DFT results

crystal  method  remark  energy change for site exchange with a surface atom [eV]
single molybdenum adatom on Cu(111) whose surface layer is a quarter Ta  r²SCAN+rVV10  the adatom is metastable, as it's lower once it enters or rearranges the surface; the adatom is partly embedded, or the surface buckles under it; functionals disagree on its spin; the added element's arrangement is assumed  -1.901
isolated Mo adatom on 1 ML pseudomorphic Pd/Mo(110)  r²SCAN+rVV10  functionals disagree on its spin; the added element's arrangement is assumed  -1.836